{"compound": "trigonal MnNi2Ga2", "space_group": "No. 164", "method": "DFT-r2SCAN", "perceptual lightness L*": 74, "a* value": 8, "b* value": 3, "chroma C*": 8}
{"compound": "hexagonal NiFeTe3", "space_group": "No. 188", "method": "DFT-r2SCAN", "atomic volume [Å³ per atom]": 22}
{"compound": "La2NiRh4P3", "space_group": "P-4m2", "method": "DFT-r2SCAN", "E_form [eV per atom]": -1.1}
{"compound": "Sr3CrN3", "space_group": "Cmcm", "method": "r2SCAN shifted to the HSE06 gap", "n_a(589 nm)": 2.09, "refractive index at 589 nm for light polarized along b": 3.22, "n_c(589 nm)": 3.08}
{"compound": "orthorhombic Fe2Ni3Pd3", "space_group": "No. 47", "method": "DFT-r2SCAN", "minimum Fe–Ni interatomic distance [angstrom]": 2.55, "minimum Ni–Pd interatomic distance [angstrom]": 2.56}
{"compound": "cubic CuSbSe", "space_group": "No. 198", "method": "DFT-r2SCAN", "bare Drude plasma energy [eV]": 2.62, "energy of the lowest plasmon mode [eV]": 17.75, "localised surface plasmon Q factor (−ε_1/ε_2) for 633 nm light": 0.02, "percentage of solar radiation absorbed by an opaque slab [%]": 42, "luminous transmittance of a 10 nm thick film [%]": 25, "⟨ε_2^inter⟩ (800–2500 nm)": 42}
{"compound": "hexagonal HfZn2", "space_group": "No. 194", "method": "DFT-r2SCAN", "perceptual lightness L*": 73, "a* value": 2, "b* value": 3, "chroma C*": 4}
{"compound": "CoPtZn2", "space_group": "P4/mmm", "method": "DFT-r2SCAN", "E_form [eV per atom]": -0.3}
{"compound": "monoclinic YScZr", "space_group": "No. 12", "method": "DFT-r2SCAN", "fractional change in magnetic moment per fractional change in volume": 2.46, "modulus of hydrostatic compression [GPa]": 52.8}
{"compound": "trigonal Mg7Au2Ga", "space_group": "No. 156", "method": "DFT-r2SCAN", "E_form [eV per atom]": -0.3}
{"compound": "orthorhombic Fr2AuAs", "space_group": "No. 63", "method": "r2SCAN+rVV10", "minimum Au–As interatomic distance [angstrom]": 2.50, "minimum Fr–Au interatomic distance [angstrom]": 3.70}
{"compound": "CuCo2O4", "space_group": "R3m", "method": "DFT-HSE06", "computed minimum direct energy gap [eV]": 2.05, "expt.": "CuCo2O4 (spinel, Fd-3m): optical gap = 1.38 eV (powder, direct transition, 32 nm crystallites, diffuse reflectance)"}
{"compound": "Fr2TlLaI6", "space_group": "Fm-3m", "method": "DFT-HSE06", "computed minimum direct energy gap [eV]": 3.64, "computed band gap in the presence of spin-orbit coupling [eV]": 3.37, "computed spin-orbit-corrected direct band-gap energy [eV]": 3.37}
{"compound": "monoclinic Mn2VSbO6", "space_group": "No. 14", "method": "r2SCAN+U", "mean Bader effective charge Q_B of Mn [e]": 1.54, "mean Bader effective charge Q_B of V [e]": 1.99, "mean Bader effective charge Q_B of Sb [e]": 3.05, "mean Bader effective charge Q_B of O [e]": -1.35}
{"compound": "hexagonal K4Na2BiP", "space_group": "No. 187", "method": "DFT-HSE06", "computed electronic band gap [eV]": 0.5}
{"compound": "monoclinic BaMn(PO4)2", "space_group": "No. 12", "method": "r2SCAN+U", "main component V_zz of the EFG tensor at Ba [×10²¹ V/m²]": -11.9, "asymmetry parameter of the electric field gradient at Ba": 0.24, "modulus of the barium nuclear quadrupole coupling e²Qq/h [MHz]": 68.2, "highest ν_NQR(Ba) [MHz]": 34.4, "main component V_zz of the EFG tensor at Mn [×10²¹ V/m²]": -2.38, "asymmetry parameter of the electric field gradient at Mn": 0.21}
{"compound": "trigonal RbInZrF6", "space_group": "No. 163", "method": "DFT-r2SCAN", "E_form [eV per atom]": -3.3}
{"compound": "tetragonal Ba2Pd4Sn3Ge", "space_group": "No. 115", "system": "Mössbauer hyperfine parameters of 119Sn", "method": "DFT-r2SCAN", "average isomer shift relative to CaSnO3 or SnO2 [mm/s]": 1.96}
{"compound": "monoclinic Ba2In2Bi2As", "space_group": "No. 12", "method": "r2SCAN+rVV10", "Ba 5p electron count per atom (filled states)": 6.0, "barium 5p band centre (filled states only, Fermi level at zero) [eV]": -13.92, "In 5s electron count per atom (filled states)": 1.3, "indium 5s band centre (filled states only, Fermi level at zero) [eV]": -5.14, "In 5p electron count per atom (filled states)": 1.9, "Bi 6s electron count per atom (filled states)": 1.8}
{"compound": "tetragonal Y2Cu2Sn", "space_group": "No. 127", "method": "DFT-r2SCAN", "resistivity × MFP, worst axis [×10⁻¹⁶ Ω m²]": 28.8}
{"compound": "rhombohedral CaMgIn2Cl6", "space_group": "No. 148", "method": "r2SCAN+rVV10", "average Bader volume of Ca [Å3]": 12.8, "average Bader volume of Mg [Å3]": 5.4, "average Bader volume of In [Å3]": 30.8, "average Bader volume of Cl [Å3]": 30.7}
{"compound": "monoclinic EuY3(PO4)4", "space_group": "No. 8", "method": "DFT-HSE06", "computed electronic band gap [eV]": 3.5}
{"compound": "Rh2IrSn4", "space_group": "C2/m", "method": "DFT-r2SCAN", "Sn 5p electron count per atom (filled states)": 2.4, "tin 5p band centre (filled states only, Fermi level at zero) [eV]": -3.16}
{"compound": "cubic Co3MnSe4", "space_group": "No. 215", "method": "DFT-r2SCAN", "E(VB) − E(VB−1) in the spin channel of the valence-band maximum [eV]": 0.18}